First-principles data

Formula; Case; Method; Remark; Bilayer binding energy [J m⁻²]
CdInAlS4; sheet, two layers, parallel, S over a deeper S; PBE+D3(BJ); -; 0.277
SnS2; isolated sheet, bilayer, parallel stacking, S above subsurface S; PBE+D3(BJ); -; 0.305
ordered In0.5Ga0.5S; isolated sheet, bilayer, 180° twist, S on top of In; PET-OMAD-S+D3(BJ) (machine-learned potential); -; 0.435
InTe; isolated sheet, two monolayers stacked with a 180° twist, tellurium over hollow sites; optB86b-vdW; doubtful: it includes the strain energy of another functional's geometry; 0.290
SiSSe; isolated sheet, two monolayers in the same orientation, selenium above selenium; PET-OMAD-S+D3(BJ) (machine-learned potential); -; 0.512
BP; sheet, two layers, turned 180°, B over B; DFT-LDA; -; 0.249
WSeTe; isolated sheet, bilayer, 180° twist, Te on top of Se; PBE+D3(BJ); -; 0.390
ordered InSe0.5S0.5; isolated sheet, two stacked monolayers, same orientation, sulfur over hollow sites; r2SCAN+D3(BJ); -; 0.250